Simulation summary

According to r²SCAN, ClPS₂Sr₄ [I4/mmm, No. 139] has a theoretical density of 3.51 g/cc and a cohesive energy of 4.42 eV atom⁻¹.